DFT results

r2SCAN, with a core hole run on MoReOsB₆ (Ama2, no. 40), element: B finished: average B 1s binding energy (core-hole method) = 187.53 eV, site-to-site spread in B 1s binding energy (max − min) = 0.25 eV